With MACE-MPA-0+D3(BJ) (machine-learned potential), we obtain for a two-dimensional (2D) nanosheet of MoS2 (biaxially strained in plane by +2%) (remark: without LO-TO splitting) a highest Γ-point phonon frequency of 439 cm-1.
With PET-OMAD-S (machine-learned potential), we obtain for Ge5STe4 (Cm) (+2.4% biaxial strain in the (001) plane) a volume of 26 A^3/atom.
With DFT-PBE, we obtain for Na3Se4YZn (P-43m, #215) a volume of 28 A^3/atom.
Calculations on CrO6Te (Pm, #6) with PBE+D3(BJ) yield a formation energy per atom of -1.1 eV atom⁻¹.
With DFT-PBEsol, we obtain for AlCu2GaO4 (P-3m1, #164) a static k value of 10.
With HSE06@PBE, we obtain for GaTe2Tl (I4/mcm, #140) a theoretical energy gap of 0.9 eV. As measured, it has a band gap of 1.2 eV (indirect).
With EAM (force field), we obtain for CuCoNi (I4mm) a volume of 11 A^3/atom.
Calculations on InVC2 (R3m) (+3% biaxial strain in the (11-20) plane) with rSCAN yield a theoretical minimum direct band gap of 1.286 eV.
Calculations on CaMg14Nb (P-6m2, #187) with DFT (LDA) yield a volume of 22 A^3/atom.
With PET-OMat-S (machine-learned potential), we obtain for GeNi2Pt2Si3 (Pm, #6) a bulk modulus B0 of 160 GPa.
Calculations on B32 InLi with optB86b-vdW yield a lowest zone-center optical phonon frequency (negative if imaginary) of 127.6 cm-1.
Calculations on O8Si2TaY (I-4m2, #119) (+4.5% [001]/[110] shear strain) with DFT-PBEsol yield a mean nearest-neighbour (NN) spacing of 1.718 Å, a minimum distance from Si to its nearest neighbors of 1.624 Å and a maximum first-shell Si–neighbour separation r_max of 1.648 Å.
Calculations on Nd2MnO4 (I4/mmm) (on the lattice of Nd2CuO4) with DFT-PBE yield a mean nearest-neighbour (NN) spacing of 2.164 Å and a ⟨dNN⟩ (Mn site, 4-fold coordination) of 1.975 Å.
With DFT-PBEsol, we obtain for CrHgOsZn (P4mm, #99) (pressurized to 8 GPa) a cell length a of 3.189 Å, a cell parameter along the c axis of 5.731 Å, a D_calc of 14.48 g/cm3 and a mean nearest-neighbour (NN) spacing of 2.567 Å.
With DFT (LDA), we obtain for NaSb2 (C2/m) a formation energy per atom of -0.2 eV atom⁻¹.
With DFT-PBEsol, we obtain for NbO6TaTl2 (P4/mmm, #123) (remark: without LO-TO splitting) a highest Γ-point phonon frequency of 722 cm-1.
Calculations on MgS3Zn2 (Cc, #9) with DFT (LDA) yield a reciprocal of the direction-averaged inverse hole effective mass of 0.441 m_0.
With DFT-PBEsol, we obtain for CCoO2Sr (P4/mmm, #123) a N(E) within ~0.2 eV of EF of 0.659 states/eV per atom, a spin polarization around the Fermi energy of -45.36 % and a highest spin moment of any atom of 0.699 Bohr magnetons.
Calculations on NiRuSi2 (P2_1, #4) (under biaxial strain of -3.6% in the (001) plane, other dimensions fixed) with DFT-PBEsol yield a ⟨σ∥⟩ (tension positive) of -24.04 GPa.
Calculations on LuO4P (I4_1/amd, #141) (lattice parameters set to LaPO4 values) with DFT-PBE (remark: without LO-TO splitting) yield a highest Γ-point phonon frequency of 906 cm-1.
Calculations on I4SSb4Se3 (Pm, #6) with DFT (LDA) yield a conduction-band effective mass of 0.30 m_0.
Calculations on MgCdZnS3 (P3m1) with DFT-PBEsol (remark: without LO-TO splitting) yield a highest Γ-point phonon frequency of 369 cm-1.
Calculations on MgO8SnTa2 (Amm2, #38) (lattice parameters set to MgSnV2O8 values) with DFT-HSE06 yield a theoretical energy gap of 3.1 eV.
With PET-MAD-S 1.6 (machine-learned potential), we obtain for CuGaAl (Fmmm) a formation energy per atom of -0.1 eV atom⁻¹.